With r²SCAN, we obtain for NaCl-type LaAs (-1% biaxial strain in the (001) plane) (remark: doubtful) a density of states within about 0.2 eV of the Fermi energy of 0.038 states/eV per atom.

Calculations on NiAs-type MoN (P63/mmc) with WC yield a density of states within about 0.2 eV of the Fermi energy of 0.464 states/eV per atom and an average v_F of 6.974 10⁵ m/s.

Calculations on Ti4VN5 (R-3m, #166) with TPSS yield a density of states within about 0.2 eV of the Fermi energy of 0.444 states/eV per atom.

Calculations on Cd3B2Pb3C2 (P-6m2, #187) with GGA-PBE yield a density of states within about 0.2 eV of the Fermi energy of 0.419 states/eV per atom.

Calculations on ReTe2 (P6_3/mmc, #194) with LDA (VWN) yield a density of states within about 0.2 eV of the Fermi energy of 0.914 states/eV per atom.

With GGA-PBE, we obtain for Zr2InSe3 (P-3m1, #164) a density of states within about 0.2 eV of the Fermi energy of 0.591 states/eV per atom.

With MS2, we obtain for ZrWTaC3 (P3m1, #156) a density of states within about 0.2 eV of the Fermi energy of 0.334 states/eV per atom.

Calculations on CrB-type CaSi (Cmcm) (-1% uniaxial strain along [010]) with r²SCAN yield a density of states within about 0.2 eV of the Fermi energy of 0.369 states/eV per atom and an average v_F of 3.940 10⁵ m/s.

Calculations on Fe4Mn (R-3m, #166) (at 4.5 GPa) with DFT-LDA yield a density of states within about 0.2 eV of the Fermi energy of 1.714 states/eV per atom and a highest spin moment of any atom of 0.005 Bohr magnetons.

With r²SCAN+rVV10, we obtain for Y3TiO6 (P-62m, #189) (-1% biaxial strain in the (0001) plane) a density of states within about 0.2 eV of the Fermi energy of 0.412 states/eV per atom, a spin polarization near the Fermi level of 83.99 % and a highest spin moment of any atom of 0.682 Bohr magnetons.

With WC, we obtain for ordered W0.5Mo0.5O3 (P4/mmm, #123) (remark: doubtful) a density of states within about 0.2 eV of the Fermi energy of 0.098 states/eV per atom.

With SCAN, we obtain for PtAgRhAl (Pmmm) a density of states within about 0.2 eV of the Fermi energy of 0.746 states/eV per atom and an average v_F of 3.625 10⁵ m/s.

With r²SCAN+SOC, we obtain for In4Sn3Pb (I-42m, #121) a density of states within about 0.2 eV of the Fermi energy of 0.479 states/eV per atom.

Calculations on Pb2HgSn2Te5 (P4mm) (+2% biaxial strain in the (001) plane) with GGA-PBEsol (remark: doubtful: the k-mesh, or the interpolation on it, may be too coarse) yield a density of states within about 0.2 eV of the Fermi energy of 0.339 states/eV per atom, a ΔE vs. the undeformed cell of 8.452 meV per atom and a mean biaxial stress (tension positive) of 2.111 GPa.

Calculations on CsCl-type NiTi with LAK yield a density of states within about 0.2 eV of the Fermi energy of 1.252 states/eV per atom and an average v_F of 3.585 10⁵ m/s.

With GGA-PBE, we obtain for TiWCo4 (F-43m) a density of states within about 0.2 eV of the Fermi energy of 1.595 states/eV per atom, a spin polarization near the Fermi level of -16.21 % and a highest spin moment of any atom of 0.410 Bohr magnetons.

Calculations on CoPd3Ni2Si3 (I-4m2, #119) with GGA-PBEsol yield a density of states within about 0.2 eV of the Fermi energy of 0.661 states/eV per atom.

With DFT-LDA, we obtain for IrAgCu4 (Pm) a density of states within about 0.2 eV of the Fermi energy of 0.551 states/eV per atom.

With SCAN, we obtain for HfZr4CN4 (Imm2, #44) a density of states within about 0.2 eV of the Fermi energy of 0.300 states/eV per atom.

With r²SCAN, we obtain for BaFe2P2I2 (Immm, #71) (remark: doubtful: the cells may differ in a second way, such as a distortion that only some of them made, so their differences needn't come from the stated change) a density of states within about 0.2 eV of the Fermi energy of 0.348 states/eV per atom, a spin polarization near the Fermi level of -0.98 % and a highest spin moment of any atom of 1.609 Bohr magnetons.

With GGA-PBE, we obtain for NiFe2 (Fm-3m, #225) a density of states within about 0.2 eV of the Fermi energy of 1.146 states/eV per atom, an average v_F of 2.578 10⁵ m/s, a spin polarization near the Fermi level of -76.10 % and a highest spin moment of any atom of 2.811 Bohr magnetons.

Calculations on a sheet of GeIn2S2Te2 with PW91 yield a density of states within about 0.2 eV of the Fermi energy of 0.234 states/eV per atom.

With GGA-PBEsol, we obtain for Fe4GaAlB4 (Cmmm) (no spin) a density of states within about 0.2 eV of the Fermi energy of 0.750 states/eV per atom.

Calculations on AgAlO2 (P4/mmm, #123) with DFT-LDA (remark: doubtful) yield a density of states within about 0.2 eV of the Fermi energy of 0.142 states/eV per atom.